Calculated properties

compound, case, theory, remark, "solute segregation energy, referenced to a substitutional site in bulk Mo (negative values favour segregation) [eV]"
Mg at the Σ11 (332)[1-10] STGB in bcc Mo, "substituting for Mo 0.7 Å from the boundary plane, one solute atom per 0.93 nm²", r²SCAN, this method missed its lab check, 0.02